- 2H-AlN, Ca substitutional on Al adjacent to an O substitutional on N, charge +1, spin 1/2, about C1 symmetry, nucleus: Al with 4 N at 1.86 to 1.91 Å, 1.91 Å from the atom with the most spin: r2SCAN on HSE06 geometries ²⁷Al nuclear quadrupole coupling constant (NQCC) 6.16 MHz, ∫(ρ↑ − ρ↓) dV over the atom's Voronoi cell -0.006 electrons